Computed values

DFT (r2SCAN) run on an extra Na atom in amorphous Ti47N33O20, relaxed from the largest voids, mean over sites (remark: a learned potential made the glass) finished: QTAIM charge of Na at the equilibrium position = 0.83 e, volume of the Bader basin of Na at its resting site = 7.0 Å3, magnetic moment of Na at its equilibrium site = 0 μ_B, shortest interatomic distance from Na after relaxation = 2.18 angstrom